α-cristobalite SiO2(101) with 4.9 single silanols per nm², band of the Si-O stretch of OH bonded to Hf and Si (one mode per cell) at the reacting site after the step Hf-O-H* + SiH(NMe2)3 → Hf-O-SiH(NMe2)2* + HNMe2 (earlier: HfCl4 binds at O-H and loses Cl as HCl, then H2O replaces the grafted group's Cl with OH, releasing HCl (three times)), 1.6 nm² cell by r2SCAN+rVV10 (remark: the product may have lower forms) => d_avg of the bonds involved in the stretching mode 1.668 Å, bond-parallel Cartesian force constant k_∥ between the two bonded atoms 20.0 eV/Å²